Within DFT (r2SCAN), the (011) surface of Na4CrO4 [P-1] is found to have a DFT-r2SCAN OH adsorption energy of -0.73 eV, a DFT-r2SCAN OOH adsorption energy of 2.30 eV and a r2SCAN adsorption energy difference (OH minus OOH) of -3.035 eV.

The (001) face of TiTa$_3$Si$_2$ (titanium tantalum silicide) [#42] was studied in DFT (r2SCAN), where its γ$_{surf}$ equals 2.89 J/m².